DFT results

crystal, case, method, energy cost of deforming the surface to its adsorbed geometry [eV], adsorbate preparation energy [eV], "adsorbate-slab interaction energy, excluding deformation energies [eV]", nonlocal dispersion component of E_ads [eV], ΔE_ZPE on adsorption [eV], maximum adsorbate vibrational wavenumber (harmonic approximation) [cm-1]
"CH4 on a 2×2 InP(100) surface terminated in P dimers, one H per dimer", 0.72 intact molecules per nm², r2SCAN+rVV10, 0.00, 0.00, -0.21, -0.13, 0.03, 3148